According to WC, a sheet of CPbSSi (remark: doubtful) has an ionization potential (IP) of 4.5 eV. According to GGA-PBEsol, a sheet of MoSSe (remark: doubtful) has an ionization potential (IP) of 6.0 eV. At the HSE06@PBE level, a sheet of In$_{6}$S$_{5}$Te (+0.75% uniaxial strain along a shortest lattice vector) (remark: doubtful) shows an ionization potential (IP) of 6.8 eV. At the r²SCAN level, a sheet of BiGeSbSe$_{4}$ (remark: doubtful) shows an ionization potential (IP) of 5.9 eV. According to GGA-PBEsol, a sheet of In$_{6}$SSe$_{5}$ (+1% uniaxial strain along a shortest lattice vector) (remark: doubtful) has an ionization potential (IP) of 6.0 eV. According to GGA-PBEsol, a sheet of BP has an ionization potential (IP) of 5.2 eV. At the DFT-LDA level, a sheet of ordered WSe$_{1.5}$Te$_{0.5}$ (+3.2% biaxial strain in its plane) (remark: doubtful) shows an ionization potential (IP) of 4.9 eV. At the GGA-PBEsol level, a sheet of Pb2SSe (remark: doubtful) shows an ionization potential (IP) of 4.4 eV. At the GGA-PBE level, a sheet of Bi$_{2}$GeTe$_{4}$ (+1% uniaxial strain in its plane, at right angles to a shortest lattice vector) (remark: doubtful) shows an ionization potential (IP) of 4.6 eV. At the DFT-LDA level, a sheet of BiSbTe$_{3}$ shows an ionization potential (IP) of 5.3 eV. According to GGA-PBEsol, a sheet of GeS has an ionization potential (IP) of 4.5 eV. According to HSE, a sheet of PSbSe$_{2}$Te (remark: doubtful: the step to a band edge, which was taken from another method's bands, may not hold here) has an ionization potential (IP) of 5.1 eV. At the WC level, a sheet of WSSe (-2.4% biaxial strain in its plane) (remark: doubtful) shows an ionization potential (IP) of 5.7 eV. At the HSE06@PBE level, a sheet of ordered AlSe$_{0.5}$S$_{0.5}$ (remark: doubtful) shows an ionization potential (IP) of 6.6 eV. At the r²SCAN level, a sheet of Cl$_{2}$CrGaS$_{2}$ (on the lattice of CrGaS2Br2) (remark: doubtful) shows an ionization potential (IP) of 6.8 eV. According to GGA-PBEsol, a sheet of GeMgO$_{4}$Sn$_{2}$ (+1.6% uniaxial strain along a shortest lattice vector, other dimensions held) (remark: doubtful) has an ionization potential (IP) of 4.6 eV. At the HSE level, a sheet of CdO$_{3}$Sn$_{2}$ (on the lattice of MgSn2O3) shows an ionization potential (IP) of 5.2 eV. According to revPBE, a sheet of BiScSe$_{2}$Te (remark: doubtful) has an ionization potential (IP) of 4.9 eV. At the PBE+D3(BJ) level, a sheet of InOCl (+2.4% biaxial strain in its plane) shows an ionization potential (IP) of 7.8 eV. According to GGA-PBEsol, a sheet of Mo2SeS3 (+1.6% biaxial strain in its plane) has an ionization potential (IP) of 5.7 eV. At the GGA-PBEsol level, a sheet of InSe shows an ionization potential (IP) of 6.0 eV. At the GGA-PBE level, a sheet of BiGeInTe$_{4}$ (-1% biaxial strain in its plane) (remark: doubtful) shows an ionization potential (IP) of 4.9 eV. At the PBEsol+D3(BJ) level, a sheet of InTe (on the lattice of InSe) shows an ionization potential (IP) of 4.7 eV. According to GGA-PBEsol, a sheet of MoTe$_{2}$ has an ionization potential (IP) of 4.9 eV. At the GGA-PBEsol level, a sheet of BN (-1.5% biaxial strain in its plane) shows an ionization potential (IP) of 5.8 eV. According to HSE06@PBE, a sheet of SnSe (+1.5% biaxial strain in its plane) has an ionization potential (IP) of 4.7 eV. According to GGA-PBEsol, a sheet of S$_{4}$Se$_{2}$W$_{3}$ has an ionization potential (IP) of 5.5 eV. At the DFT-LDA level, a sheet of Sb2AsPS8 shows an ionization potential (IP) of 5.9 eV. According to GGA-PBEsol, a 2D sheet of ReVSe2S2 (remark: doubtful) has an ionization potential (IP) of 5.4 eV. At the GGA-PBE level, a sheet of GaS$_{2}$Tl (on the lattice of TlGaSe2) (remark: doubtful) shows an ionization potential (IP) of 5.8 eV. At the GGA-PBEsol level, a sheet of TlGaTe2 (+1.5% uniaxial strain in its plane, at right angles to a shortest lattice vector, other dimensions held) (remark: doubtful) shows an ionization potential (IP) of 4.8 eV. At the rSCAN level, a sheet of SnGeO4 (-0.8% uniaxial strain along a shortest lattice vector) shows an ionization potential (IP) of 9.0 eV.